Computed values

compound & symmetry & case & method & result \\
\hline
LiLa2RuO6 & P21/c & at 300 K & r2SCAN & ω at 50% κ$_{ph}$ accumulation 46 cm⁻¹; ω at 90% κ$_{ph}$ accumulation 116 cm⁻¹ \\
BaSr(O2)2 & C2/m & holes & HSE06 + spin-orbit coupling & Seebeck coefficient at 900 K and a carrier concentration of 1e+18 cm⁻³ 871 uV/K; Seebeck coefficient at 900 K and a carrier concentration of 1e+19 cm⁻³ 673 uV/K; Seebeck coefficient at 900 K and a carrier concentration of 1e+20 cm⁻³ 475 uV/K; Seebeck coefficient at 900 K and a carrier concentration of 1e+21 cm⁻³ 284 uV/K \\
Ba$_{2}$GaNbO$_{6}$ & Fm-3m & - & r2SCAN & frequency of the most intense Raman mode 423 cm⁻¹; area percentage of the strongest Raman peak 38; Raman scattering efficiency S of the strongest mode 100 ×10⁻⁹ per cm per sr; Raman efficiency summed over all modes 270 ×10⁻⁹ per cm per sr; average electronic contribution to the dielectric constant 4.71 \\
BaAgSeF & P4/nmm & valence-band holes & r2SCAN + spin-orbit coupling & Seebeck coefficient at 600 K and a carrier concentration of 1e+18 cm⁻³ 629 uV/K; Seebeck coefficient at 600 K and a carrier concentration of 1e+19 cm⁻³ 431 uV/K; Seebeck coefficient at 600 K and a carrier concentration of 1e+20 cm⁻³ 241 uV/K; Seebeck coefficient at 600 K and a carrier concentration of 1e+21 cm⁻³ 94 uV/K \\